Simulation summary

Task: estimate the r2SCAN+rVV10 result for P42/nmc-phase ZrO2 whose cation sites are 3.12% Mg and whose O sites are 1.56% vacant, the vacancies compensating the dopant (film constrained in plane to the (111) net of the polar phase, biaxially strained by 0%, own lowest-energy orientation, alloy modeled by one Zr31MgO63 SQS).
Answer: Born effective charge Z* of Mg (average) 2.31 e, Born effective charge Z* of Zr (average) 5.41 e and Born effective charge Z* of O (average) -2.70 e